Computed values

r²SCAN ΔSCF on r²SCAN+rVV10 geometries gives a surface Ru atom (bonded to O and 9 Ru, and to O of the adsorbate; 1.1 Å below the adsorbate-free surface's top heavy atom) beside intact adsorbed 2,2,6,6-tetramethyl-3,5-heptanedione (enol) on Ru(0001)-(2×2) with 0.25 ML of O in hcp sites (areal coverage of 0.57 per square nanometer) (remark: its lab check passed, but had no case like this) a BE(Ru 3d5/2) relative to the Fermi edge with single-line experimental calibration of 280.10 eV, a binding energy offset of the ruthenium 3d5/2 photoemission peak from the substrate's own peak of 0.10 eV, a Ru 3d5/2 core-level shift excluding final-state screening, relative to the same line of the substrate of 0.18 eV and a ΔBE_final(Ru 3d5/2) vs. substrate peak of -0.08 eV.